Computed values

With PBEsol, we obtain for the point defect Zn_Pd (q = 0) in MgLaPd2Zn in I-4m2 (supercell size: 25 atoms, reference: pure elements) a formation enthalpy of 0.97 eV. With PBEsol, we obtain for the (100) face of Zr4PtZn in C2/m (5.4-Å-thick slab) a theoretical bandgap energy of 0.00 eV. With PBEsol, we obtain for Ti4Ir2Co in R-3m a magnetization M of 0.05 μB per atom. Calculations on Sc3IrGa2Al3 in P-62m with r²SCAN yield a DOS within ~0.2 eV of E_F of 0.325 states/eV per atom.